wurtzite CdSe, Ta in an interstitial position / DD-RSH-CAM (remark: this charge state isn't settled) / nearest-neighbour distance dNN of Ta (neighbour: Se), charge +4: 2.41 Å / nearest-neighbour distance dNN of Ta (neighbour: Se), charge +3: 2.71 Å / nearest-neighbour distance dNN of Ta (neighbour: Se), charge +2: 2.81 Å
2H-WSe2 [P6_3/mmc, #194], Ta in an interstitial position / hybrid DFT (HSE06) / nearest-neighbour distance dNN of Ta (neighbour: Se), charge 0: 2.29 Å / nearest-neighbour distance dNN of Ta (neighbour: Se), charge -2: 2.31 Å
α-GeSe [Pnma], Ta on Ge's site / r²SCAN+rVV10 / nearest-neighbour distance dNN of Ta (neighbour: Se), charge -1: 2.57 Å / distance of the Ta atom from the lattice site, charge -1: 0.86 Å / nearest-neighbour distance dNN of Ta (neighbour: Ge), charge -2: 2.55 Å / distance of the Ta atom from the lattice site, charge -2: 0.90 Å
GeAsSe [Pnna, #52], Ta in an interstitial position / hybrid DFT (HSE06) (remark: this charge state isn't settled) / nearest-neighbour distance dNN of Ta (neighbour: Se), charge -3: 2.32 Å